alpha-aluminum(III) oxide, vanadium-for-aluminum substitution, charge -1, spin 3/2, about C3 symmetry, nucleus: Al with 6 O at 1.80 to 2.00 Å, 3.23 Å from the atom with the most spin, mean of 3 alike by DD-PBE0 on HSE06 geometries -> ²⁷Al quadrupolar coupling constant -4.47 MHz, Voronoi spin population of the atom 0.003 electrons
w-aluminium nitride, defect pair of a zinc-for-aluminum substitution and a missing nitrogen atom, charge +1, spin 1/2, about Cs symmetry, nucleus: Al with 4 N at 1.87 to 1.92 Å, 2.99 Å from the atom with the most spin, mean of 2 alike by r2SCAN on HSE06 geometries (remark: the sign means little, as η is near 1) -> ²⁷Al quadrupolar coupling constant -3.09 MHz